Computed values

compound	system	theory	remark	¹⁷O quadrupole coupling constant (C_Q) [MHz]
amorphous InGaZnO4	O atom (bonded to 1 In, 1 Ga and 2 Zn; 3.05 Å from the defect) at an O vacancy holding two H (charge +2; as one H on metal and a hydroxyl; the missing O was bonded to 3 In; nearest metals In at 2.0 Å, In at 2.1 Å, In at 2.3 Å, Zn at 3.1 Å and In at 3.2 Å)	LAK on r2SCAN geometries	such values missed their lab check; a learned potential made the glass	-1.49